Crystal; Space group; Case; Functional; Remark; Surface energy [J/m²]
NiAg3 (111) surface; No. 221; 6.8 Å film; GGA-PBEsol; -; 1.18
MnFePtNi (110) surface; No. 99; 11.4 Å film; GGA-PBEsol; -; 2.31
GeSiN2O (100) surface; No. 4; 9.7 Å film; revPBE; doubtful: it includes the strain energy of another functional's geometry; 1.56
TiMoN; I-4m2; (100) surface, 4.2 Å film; GGA-PBE; -; 1.72
GaAl4As5; Imm2; (100) surface, 6.1 Å film; RPBE; doubtful: it includes the strain energy of another functional's geometry; 0.66
Cs2BrI; P4/mmm; (110) surface, 15.5 Å film; r²SCAN; -; 0.15
ZrTa4C5; C2/m; (100) surface, 9.1 Å film; PET-MAD-S 1.6 (machine-learned potential); -; 3.64
TiMoCo (010) surface; No. 46; 8.8 Å film; GGA-PBEsol; -; 2.91